| Compound | System | Functional | Remark | Result |
|---|---|---|---|---|
| amorphous InZnO_x (In/Zn = 2/1) | O atom (neighbours Zn at 1.93 Å (which has 4 O), Zn at 2.02 Å (4 O), Zn at 2.06 Å (4 O), In at 2.14 Å (5 O)), defect-free, quenched sample 8, 1 eV broadening, energy scale calibrated to ZnO's measured peak | r2SCAN with a full core hole | not checked against measurements; a learned potential made the glass | σ_peak (O K-edge absorption, 1st of 2 peaks) 1.26 Mb; σ_abs at O K-edge peak 2 of 2 0.42 Mb |
| amorphous Ga-Zn oxide (Ga:Zn = 2:1) | mean spectrum of 8 random O atoms, defect-free, quenched sample 5, 1 eV broadening, energy scale calibrated to ZnO's measured peak | LAK with a full core hole on r2SCAN geometries | not checked against measurements; a learned potential made the glass | σ_peak (O K-edge absorption, 1st of 2 peaks) 1.09 Mb; σ_abs at O K-edge peak 2 of 2 0.95 Mb |
| InGaZnO4 in a low-density amorphous state at 5.24 g/cm³ | O atom (neighbours Ga at 1.85 Å (which has 4 O), Zn at 2.10 Å (4 O), In at 2.22 Å (5 O), In at 2.25 Å (5 O)), defect-free, quenched sample 7, 1 eV broadening, energy scale calibrated to ZnO's measured peak | r2SCAN with a full core hole | not checked against measurements; a learned potential made the glass | σ_peak (O K-edge absorption, 1st of 4 peaks) 1.47 Mb; σ_abs at O K-edge peak 2 of 4 0.69 Mb; σ_abs at the 3rd of 4 O K-edge peaks 0.68 Mb; peak absorption cross section σ_peak at the oxygen K edge (4th peak out of 4) 0.60 Mb |
| amorphous InGaO_x (In/Ga = 1/5) | O atom (neighbours Ga at 1.84 Å (which has 4 O), Ga at 1.85 Å (4 O), In at 2.19 Å (6 O)), defect-free, quenched sample 8, 1 eV broadening, energy scale calibrated to ZnO's measured peak | LAK with a full core hole on r2SCAN geometries | not checked against measurements; a learned potential made the glass | σ_peak (O K-edge absorption, 1st of 2 peaks) 1.23 Mb; σ_abs at O K-edge peak 2 of 2 0.89 Mb |